Within PET-MAD-S 1.6 (machine-learned potential), ThPo2Br2 (C2/m) is found to have a bulk modulus K of 23 GPa.
Mn3Ir3Co3PbSi2 (Imm2) was studied in DFT (PBEsol), where its magnetic moment per atom equals 0.94 μB per atom.